[r2SCAN meta-GGA] Nb₁₂PdIn₃ in Pmmm: unscreened free-carrier plasma energy ħω_p = 2.67 eV, minimum unscreened plasma energy over polarizations = 2.04 eV, lowest plasmon energy = 18.82 eV, localized surface plasmon resonance quality factor −ε_1/ε_2 at 633 nm = 0.27, fraction of incident sunlight absorbed by an opaque specimen = 35 %, VLT (10 nm film) = 18 %
[r2SCAN meta-GGA] CaMg₈Ni₄ in I4/mmm: unscreened free-carrier plasma energy ħω_p = 4.59 eV, minimum unscreened plasma energy over polarizations = 3.74 eV, lowest plasmon energy = 11.91 eV, localized surface plasmon resonance quality factor −ε_1/ε_2 at 633 nm = 0.20, fraction of incident sunlight absorbed by an opaque specimen = 32 %, VLT (10 nm film) = 21 %
[r2SCAN meta-GGA] Sc₄NiPt₅ in C2/m: unscreened free-carrier plasma energy ħω_p = 3.55 eV, minimum unscreened plasma energy over polarizations = 3.06 eV, lowest plasmon energy = 11.46 eV, localized surface plasmon resonance quality factor −ε_1/ε_2 at 633 nm = 0.01, fraction of incident sunlight absorbed by an opaque specimen = 42 %, VLT (10 nm film) = 24 %
[r2SCAN meta-GGA] InSn in P2₁/m: unscreened free-carrier plasma energy ħω_p = 8.85 eV, minimum unscreened plasma energy over polarizations = 8.28 eV, lowest plasmon energy = 12.36 eV, localized surface plasmon resonance quality factor −ε_1/ε_2 at 633 nm = 1.6, fraction of incident sunlight absorbed by an opaque specimen = 14 %, VLT (10 nm film) = 13 %
[r2SCAN meta-GGA] Ta₅NbW₄ in P4/mmm: unscreened free-carrier plasma energy ħω_p = 6.97 eV, minimum unscreened plasma energy over polarizations = 5.77 eV, lowest plasmon energy = 23.60 eV, localized surface plasmon resonance quality factor −ε_1/ε_2 at 633 nm = 0.19, fraction of incident sunlight absorbed by an opaque specimen = 35 %, VLT (10 nm film) = 27 %
[r2SCAN meta-GGA] Sr₂Ir₄AlSi₃ in P-4m2: unscreened free-carrier plasma energy ħω_p = 4.05 eV, minimum unscreened plasma energy over polarizations = 3.14 eV, lowest plasmon energy = 16.99 eV, localized surface plasmon resonance quality factor −ε_1/ε_2 at 633 nm = 0.10, fraction of incident sunlight absorbed by an opaque specimen = 43 %, VLT (10 nm film) = 32 %
[r2SCAN meta-GGA] BaScMgSn₂ in I-4m2: unscreened free-carrier plasma energy ħω_p = 2.34 eV, minimum unscreened plasma energy over polarizations = 1.77 eV, lowest plasmon energy = 11.34 eV, fraction of incident sunlight absorbed by an opaque specimen = 55 %, VLT (10 nm film) = 32 %, spectral width of the indefinite-permittivity range = 0.01 eV
[r2SCAN meta-GGA] Ti₂TaB₆ in P6/mmm: unscreened free-carrier plasma energy ħω_p = 6.41 eV, minimum unscreened plasma energy over polarizations = 6.36 eV, lowest plasmon energy = 23.61 eV, fraction of incident sunlight absorbed by an opaque specimen = 40 %, VLT (10 nm film) = 24 %, spectral width of the indefinite-permittivity range = 0.00 eV
[r2SCAN meta-GGA] V₃MoCr₂ in P4/mmm: unscreened free-carrier plasma energy ħω_p = 5.27 eV, minimum unscreened plasma energy over polarizations = 3.36 eV, lowest plasmon energy = 11.03 eV, fraction of incident sunlight absorbed by an opaque specimen = 38 %, VLT (10 nm film) = 13 %, spectral width of the indefinite-permittivity range = 0.00 eV
[r2SCAN meta-GGA] SrRuZn₃ in Pm-3m: unscreened free-carrier plasma energy ħω_p = 4.09 eV, lowest plasmon energy = 12.34 eV, fraction of incident sunlight absorbed by an opaque specimen = 48 %, VLT (10 nm film) = 52 %, absorptive part ε_2 of the interband dielectric function averaged from 800 to 2500 nm = 22
[r2SCAN meta-GGA] SrPd₂SiP in I4mm: unscreened free-carrier plasma energy ħω_p = 4.44 eV, minimum unscreened plasma energy over polarizations = 3.93 eV, lowest plasmon energy = 14.80 eV, localized surface plasmon resonance quality factor −ε_1/ε_2 at 633 nm = 0.22, fraction of incident sunlight absorbed by an opaque specimen = 48 %, VLT (10 nm film) = 45 %
[r2SCAN meta-GGA] Ba₂PdPt₄Ge₃ in P-4m2: unscreened free-carrier plasma energy ħω_p = 3.99 eV, minimum unscreened plasma energy over polarizations = 2.32 eV, lowest plasmon energy = 12.28 eV, localized surface plasmon resonance quality factor −ε_1/ε_2 at 633 nm = 0.15, fraction of incident sunlight absorbed by an opaque specimen = 42 %, VLT (10 nm film) = 34 %
[r2SCAN meta-GGA] La₂Rh₉B₆ in P6/mmm: unscreened free-carrier plasma energy ħω_p = 3.20 eV, minimum unscreened plasma energy over polarizations = 3.06 eV, lowest plasmon energy = 15.33 eV, fraction of incident sunlight absorbed by an opaque specimen = 51 %, VLT (10 nm film) = 31 %, spectral width of the indefinite-permittivity range = 0.00 eV
[r2SCAN meta-GGA] Hf3Zr2Rh3 in Immm: unscreened free-carrier plasma energy ħω_p = 4.17 eV, minimum unscreened plasma energy over polarizations = 2.67 eV, lowest plasmon energy = 12.25 eV, localized surface plasmon resonance quality factor −ε_1/ε_2 at 633 nm = 0.30, fraction of incident sunlight absorbed by an opaque specimen = 39 %, VLT (10 nm film) = 24 %
[r2SCAN meta-GGA] IrZnSn₄ in C2/m: unscreened free-carrier plasma energy ħω_p = 4.11 eV, minimum unscreened plasma energy over polarizations = 2.63 eV, lowest plasmon energy = 13.98 eV, fraction of incident sunlight absorbed by an opaque specimen = 37 %, VLT (10 nm film) = 14 %, spectral width of the indefinite-permittivity range = 0.00 eV
[r2SCAN+rVV10] AsTe₅ in Cmmm: unscreened free-carrier plasma energy ħω_p = 6.37 eV, minimum unscreened plasma energy over polarizations = 4.07 eV, lowest plasmon energy = 5.66 eV, localized surface plasmon resonance quality factor −ε_1/ε_2 at 633 nm = 1.9, fraction of incident sunlight absorbed by an opaque specimen = 14 %, VLT (10 nm film) = 20 %
[r2SCAN meta-GGA] iron trialuminide in Cmcm: unscreened free-carrier plasma energy ħω_p = 3.03 eV, minimum unscreened plasma energy over polarizations = 2.04 eV, lowest plasmon energy = 18.17 eV, fraction of incident sunlight absorbed by an opaque specimen = 54 %, VLT (10 nm film) = 31 %, spectral width of the indefinite-permittivity range = 0.00 eV
[r2SCAN meta-GGA] CaNi4As2 in P42/mnm: unscreened free-carrier plasma energy ħω_p = 3.17 eV, minimum unscreened plasma energy over polarizations = 2.95 eV, lowest plasmon energy = 17.37 eV, localized surface plasmon resonance quality factor −ε_1/ε_2 at 633 nm = 0.17, fraction of incident sunlight absorbed by an opaque specimen = 41 %, VLT (10 nm film) = 32 %
[r2SCAN meta-GGA] Ti₂CrNi in P4/mmm: unscreened free-carrier plasma energy ħω_p = 4.45 eV, minimum unscreened plasma energy over polarizations = 3.89 eV, lowest plasmon energy = 15.46 eV, fraction of incident sunlight absorbed by an opaque specimen = 43 %, VLT (10 nm film) = 23 %, spectral width of the indefinite-permittivity range = 0.00 eV
[r2SCAN meta-GGA] Mg₄Ag₅In in P4/mmm: unscreened free-carrier plasma energy ħω_p = 7.29 eV, minimum unscreened plasma energy over polarizations = 6.56 eV, lowest plasmon energy = 8.64 eV, localized surface plasmon resonance quality factor −ε_1/ε_2 at 633 nm = 0.81, fraction of incident sunlight absorbed by an opaque specimen = 20 %, VLT (10 nm film) = 19 %
[r2SCAN meta-GGA] PdGa₃ in Pnma: unscreened free-carrier plasma energy ħω_p = 5.78 eV, minimum unscreened plasma energy over polarizations = 5.41 eV, lowest plasmon energy = 14.52 eV, localized surface plasmon resonance quality factor −ε_1/ε_2 at 633 nm = 0.34, fraction of incident sunlight absorbed by an opaque specimen = 30 %, VLT (10 nm film) = 14 %
[r2SCAN meta-GGA] Ba₄Cu₃Ag in Pmm2: unscreened free-carrier plasma energy ħω_p = 3.14 eV, minimum unscreened plasma energy over polarizations = 2.68 eV, lowest plasmon energy = 5.68 eV, localized surface plasmon resonance quality factor −ε_1/ε_2 at 633 nm = 0.73, fraction of incident sunlight absorbed by an opaque specimen = 42 %, VLT (10 nm film) = 48 %
[r2SCAN meta-GGA] La₂IrCu in P4/mmm: unscreened free-carrier plasma energy ħω_p = 4.80 eV, minimum unscreened plasma energy over polarizations = 4.14 eV, lowest plasmon energy = 10.89 eV, fraction of incident sunlight absorbed by an opaque specimen = 43 %, VLT (10 nm film) = 21 %, spectral width of the indefinite-permittivity range = 0.00 eV
[r2SCAN meta-GGA] ScHfRuRh in P4mm: unscreened free-carrier plasma energy ħω_p = 3.69 eV, minimum unscreened plasma energy over polarizations = 3.22 eV, lowest plasmon energy = 12.52 eV, localized surface plasmon resonance quality factor −ε_1/ε_2 at 633 nm = 0.13, fraction of incident sunlight absorbed by an opaque specimen = 45 %, VLT (10 nm film) = 33 %
[r2SCAN meta-GGA] γ-molybdenum monocarbide in P-6m2: unscreened free-carrier plasma energy ħω_p = 4.17 eV, minimum unscreened plasma energy over polarizations = 3.76 eV, lowest plasmon energy = 14.92 eV, fraction of incident sunlight absorbed by an opaque specimen = 52 %, VLT (10 nm film) = 20 %, spectral width of the indefinite-permittivity range = 0.02 eV
[r2SCAN meta-GGA] Y3Mg3Pt2Au in P-62m: unscreened free-carrier plasma energy ħω_p = 3.63 eV, minimum unscreened plasma energy over polarizations = 2.77 eV, lowest plasmon energy = 12.27 eV, localized surface plasmon resonance quality factor −ε_1/ε_2 at 633 nm = 0.09, fraction of incident sunlight absorbed by an opaque specimen = 36 %, VLT (10 nm film) = 24 %
[r2SCAN+rVV10] Ca3AgSn3Bi2 in P-62m: unscreened free-carrier plasma energy ħω_p = 4.67 eV, minimum unscreened plasma energy over polarizations = 4.08 eV, lowest plasmon energy = 11.48 eV, localized surface plasmon resonance quality factor −ε_1/ε_2 at 633 nm = 0.02, fraction of incident sunlight absorbed by an opaque specimen = 41 %, VLT (10 nm film) = 28 %
[r2SCAN meta-GGA] Ba₂Pd₄Sn₃ in Cmce: unscreened free-carrier plasma energy ħω_p = 3.13 eV, minimum unscreened plasma energy over polarizations = 2.69 eV, lowest plasmon energy = 12.06 eV, localized surface plasmon resonance quality factor −ε_1/ε_2 at 633 nm = 0.37, fraction of incident sunlight absorbed by an opaque specimen = 42 %, VLT (10 nm film) = 41 %
[r2SCAN meta-GGA] SrInAl in Pnma: unscreened free-carrier plasma energy ħω_p = 2.58 eV, minimum unscreened plasma energy over polarizations = 2.09 eV, lowest plasmon energy = 11.47 eV, fraction of incident sunlight absorbed by an opaque specimen = 43 %, VLT (10 nm film) = 14 %, spectral width of the indefinite-permittivity range = 0.00 eV
[r2SCAN meta-GGA] CaCu₂In₃ in P6/mmm: unscreened free-carrier plasma energy ħω_p = 5.90 eV, minimum unscreened plasma energy over polarizations = 5.84 eV, lowest plasmon energy = 11.71 eV, localized surface plasmon resonance quality factor −ε_1/ε_2 at 633 nm = 0.44, fraction of incident sunlight absorbed by an opaque specimen = 32 %, VLT (10 nm film) = 24 %
[r2SCAN meta-GGA] Ca2Pt4Ge3P in P-4m2: unscreened free-carrier plasma energy ħω_p = 4.62 eV, minimum unscreened plasma energy over polarizations = 2.06 eV, lowest plasmon energy = 16.37 eV, localized surface plasmon resonance quality factor −ε_1/ε_2 at 633 nm = 0.58, fraction of incident sunlight absorbed by an opaque specimen = 38 %, VLT (10 nm film) = 37 %
[r2SCAN meta-GGA] CaAg₅Ga₇ in Imm2: unscreened free-carrier plasma energy ħω_p = 4.72 eV, minimum unscreened plasma energy over polarizations = 4.62 eV, lowest plasmon energy = 12.48 eV, localized surface plasmon resonance quality factor −ε_1/ε_2 at 633 nm = 0.73, fraction of incident sunlight absorbed by an opaque specimen = 26 %, VLT (10 nm film) = 17 %